Simulation summary

Zn2SnO4 (P4122) with Ce on 12.5% of the Zn sites (3.1×10²¹ cm⁻³), periodic array of neutral dopants, site beside 4 O, at the undoped r2SCAN lattice, no spin-orbit coupling by TASK on r2SCAN geometries (remark: not checked against measurements) -> share of the conduction band edge on Ce 2.3 %, spin splitting of the conduction band edge (minority minus majority) 0.033 eV